Computed values

r2SCAN predicts that BaPtAuSn$_2$ (space group P4/nmm) has a Bader volume averaged over Ba sites of 26.0 Å3, a Bader volume averaged over Pt sites of 28.1 Å3, a Bader volume averaged over Au sites of 26.5 Å3 and a Bader volume averaged over Sn sites of 22.6 Å3.
r2SCAN gives La2Ir2O7 (space group Fd-3m) a Bader volume averaged over La sites of 17.4 Å3, a Bader volume averaged over Ir sites of 13.0 Å3 and a Bader volume averaged over O sites of 12.0 Å3.
r2SCAN gives Ti$_4$Pt$_2$Cu$_3$ (space group P$\bar{3}$m1) a Bader volume averaged over Ti sites of 10.3 Å3, a Bader volume averaged over Pt sites of 24.3 Å3 and a Bader volume averaged over Cu sites of 14.9 Å3.
r²SCAN+rVV10 gives rubidium tetraphenylborate (space group I$\bar{4}$2m) a Bader volume averaged over Rb sites of 25.4 Å3, a Bader volume averaged over B sites of 2.3 Å3, a Bader volume averaged over C sites of 11.6 Å3 and a Bader volume averaged over H sites of 7.0 Å3.
r2SCAN gives V$_6$RhIr (space group Pm$\bar{3}$) a Bader volume averaged over V sites of 10.7 Å3, a Bader volume averaged over Rh sites of 20.4 Å3 and a Bader volume averaged over Ir sites of 22.6 Å3.
r²SCAN+rVV10 gives CsTl$_2$AcBr$_6$ (space group R3) a Bader volume averaged over Cs sites of 39.5 Å3, a Bader volume averaged over Tl sites of 33.8 Å3, a Bader volume averaged over Ac sites of 26.3 Å3 and a Bader volume averaged over Br sites of 43.9 Å3.
r2SCAN predicts that La$_2$H$_2$TeSe (space group P$\bar{3}$m1) has a Bader volume averaged over La sites of 21.1 Å3, a Bader volume averaged over H sites of 8.9 Å3, a Bader volume averaged over Te sites of 37.4 Å3 and a Bader volume averaged over Se sites of 30.9 Å3.
r2SCAN gives silver hexafluorotantalate (space group C2/m) a Bader volume averaged over Ag sites of 20.8 Å3, a Bader volume averaged over Ta sites of 8.7 Å3 and a Bader volume averaged over F sites of 16.1 Å3.
r2SCAN predicts that Li$_6$Hf$_2$O$_7$ (space group C2/c) has a Bader volume averaged over Li sites of 3.1 Å3, a Bader volume averaged over Hf sites of 9.8 Å3 and a Bader volume averaged over O sites of 16.3 Å3.
r2SCAN gives Ba$_3$LaInO$_6$ (space group R$\bar{3}$c) a Bader volume averaged over Ba sites of 24.1 Å3, a Bader volume averaged over La sites of 19.4 Å3, a Bader volume averaged over In sites of 11.6 Å3 and a Bader volume averaged over O sites of 15.4 Å3.
r²SCAN+U predicts that NiWO(PO$_4$)$_2$ (space group Pnma) has a Bader volume averaged over Ni sites of 8.9 Å3, a Bader volume averaged over W sites of 8.8 Å3, a Bader volume averaged over P sites of 2.9 Å3 and a Bader volume averaged over O sites of 16.1 Å3.
r2SCAN predicts that U$_3$Cu$_2$Sb$_3$ (space group P6$_3$/mmc) has a Bader volume averaged over U sites of 23.9 Å3, a Bader volume averaged over Cu sites of 16.0 Å3 and a Bader volume averaged over Sb sites of 33.2 Å3.
r2SCAN gives ScNb2Ga4 (space group I4/mmm) a Bader volume averaged over Sc sites of 12.3 Å3, a Bader volume averaged over Nb sites of 16.5 Å3 and a Bader volume averaged over Ga sites of 18.9 Å3.
r2SCAN gives La$_3$Pd$_3$Au (space group C2/m) a Bader volume averaged over La sites of 22.9 Å3, a Bader volume averaged over Pd sites of 26.1 Å3 and a Bader volume averaged over Au sites of 25.3 Å3.
r²SCAN+U gives BaCuCo$_2$F$_8$ (space group P$\bar{1}$) a Bader volume averaged over Ba sites of 24.9 Å3, a Bader volume averaged over Cu sites of 9.4 Å3, a Bader volume averaged over Co sites of 11.2 Å3 and a Bader volume averaged over F sites of 14.5 Å3.
r2SCAN gives Ti$_2$Ni$_2$IrPdAl$_2$ (space group P$\bar{4}$m2) a Bader volume averaged over Ti sites of 9.2 Å3, a Bader volume averaged over Ni sites of 15.1 Å3, a Bader volume averaged over Ir sites of 25.5 Å3, a Bader volume averaged over Pd sites of 21.8 Å3 and a Bader volume averaged over Al sites of 6.7 Å3.
r2SCAN gives Sr$_3$Zn$_4$Si$_4$ (space group Immm) a Bader volume averaged over Sr sites of 19.0 Å3, a Bader volume averaged over Zn sites of 18.9 Å3 and a Bader volume averaged over Si sites of 25.9 Å3.
r2SCAN gives TlCu$_3$S$_2$ (space group C2/m) a Bader volume averaged over Tl sites of 28.6 Å3, a Bader volume averaged over Cu sites of 12.2 Å3 and a Bader volume averaged over S sites of 21.3 Å3.
r2SCAN gives DyIrSi3 (space group I4mm) a Bader volume averaged over Dy sites of 16.0 Å3, a Bader volume averaged over Ir sites of 26.3 Å3 and a Bader volume averaged over Si sites of 14.2 Å3.
r²SCAN+U predicts that Gd$_2$Cu(SO$_4$)$_2$(TeO$_3$)$_2$ (space group P$\bar{1}$) has a Bader volume averaged over Gd sites of 14.3 Å3, a Bader volume averaged over Cu sites of 8.9 Å3, a Bader volume averaged over Te sites of 18.1 Å3, a Bader volume averaged over S sites of 3.5 Å3 and a Bader volume averaged over O sites of 14.7 Å3.
r2SCAN predicts that Co3Rh (space group P63/mmc) has a Bader volume averaged over Co sites of 10.5 Å3 and a Bader volume averaged over Rh sites of 15.1 Å3.
r2SCAN predicts that Er$_2$Ni$_2$In (space group Cmmm) has a Bader volume averaged over Er sites of 16.4 Å3, a Bader volume averaged over Ni sites of 17.8 Å3 and a Bader volume averaged over In sites of 29.5 Å3.
r2SCAN gives Y$_5$IrPd$_4$ (space group P4/mmm) a Bader volume averaged over Y sites of 15.1 Å3, a Bader volume averaged over Ir sites of 27.9 Å3 and a Bader volume averaged over Pd sites of 26.9 Å3.
r2SCAN gives Pt$_6$AgB$_3$ (space group Cm) a Bader volume averaged over Pt sites of 17.5 Å3, a Bader volume averaged over Ag sites of 15.3 Å3 and a Bader volume averaged over B sites of 6.0 Å3.